Crystal & Case & Functional & Quadrupole coupling eQVzz/h of ²⁵Mg [MHz] & Field-gradient asymmetry η & Net spin on the atom (in its Voronoi cell) [electrons] & Net s spin on the atom (in its PAW sphere) [electrons] & Net p spin on the atom (in its PAW sphere) [electrons] & Net d spin on the atom (in its PAW sphere) [electrons] \\
\hline
periclase (magnesium oxide) & complex of a hydrogen interstitial defect and a nitrogen atom occupying an oxygen lattice site, charge +1, spin 1/2, about Cs symmetry, nucleus: Mg with 1 H at 1.94 Å, 5 O at 1.96 to 2.14 Å and 1 N at 2.29 Å, 2.29 Å from the atom with the most spin, mean of 2 alike & DFT-HSE06 & 2.92 & 0.09 & 0.005 & -0.001 & 0.001 & 0.002 \\